Computed values

crystal  symmetry  system  functional  surface energy [J/m2]
Ce2Ni4Al3  Cmce  (111) face, no spin  r2SCAN meta-GGA  1.5